crystal	space group	functional	remark	energy relative to the composition-weighted average of MgSbSe3 and MgAsSe3 in their R-3 forms [meV atom⁻¹]
AsMg2SbSe6	R3, No. 146	DFT-LDA	doubtful: it includes the strain energy of another functional's geometry	2.466